| compound | case | functional | remark | shift of the onset of the O K-edge absorption (relative to the same atom without the defect) [eV] | shift of the centroid of the O K-edge absorption (relative to the same atom without the defect) [eV] |
|---|---|---|---|---|---|
| amorphous indium zinc oxide with an atomic In:Zn ratio of 1:2 | O atom (neighbours Zn at 1.92 Å (which has 4 O), Zn at 1.94 Å (3 O), Zn at 2.05 Å (4 O), In at 2.14 Å (6 O); 2.52 Å from the defect) at an O vacancy (charge 0; the missing O was bonded to 2 In and 2 Zn; nearest metals Zn at 1.7 Å, In at 1.8 Å, In at 2.1 Å, Zn at 2.9 Å and Zn at 3.5 Å) | LAK with a full core hole on r2SCAN geometries | such values missed their lab check; a learned potential made the glass; it may ionize in a larger cell | -0.26 | -0.23 |